{"formula": "hydroxylated (101) face of α-cristobalite (SiO2) bearing 4.9 Q³ silanols per nm²", "case": "etch step (*CH2)(*O)2SiF + HF(g) + H2O(g) → (*CH2)(*O)SiF2 + *OH + H2O(g) (HF breaking the Si-O back bond, with H2O as the proton's relay; CH2 in place of one of the site's O neighbours), 1.63 nm² supercell", "xc": "r2SCAN+rVV10", "remark": "not checked against measurements", "E(slab with both reactants co-adsorbed) − E(slab) − ΣE(isolated molecules) [eV]": -1.31, "E(separated products) − E(separated reactants) [eV]": 0.13, "net energy change from separated reactants to separated products at the best site located [eV]": -0.43, "energy of reaction from infinitely separated reactants to surface-bound products prior to desorption [eV]": -0.43}
{"formula": "Si(100)-(2×1) with one OH and one H on each dimer, all OH on the same side of the dimer row", "case": "etch step (*Si)2(*SiH)Si(OH) + H2O(g) + H2O(g) → (*Si)2Si(OH)2 + *SiH2 + H2O(g) (H2O breaking the Si-Si dimer bond, with a second H2O as the proton's relay), surface unit cell of 1.18 nm²", "xc": "HSE06-D3(BJ)//r2SCAN+rVV10", "remark": "not checked against measurements", "initial-state coadsorption energy E_coads for both molecules (negative values indicate binding) [eV]": -1.33, "E_rxn, isolated reactants to isolated products [eV]": -0.90, "energy change from the separated reactants to the products as adsorbed, desorption not included [eV]": -1.20, "product desorption energy [eV]": 0.30}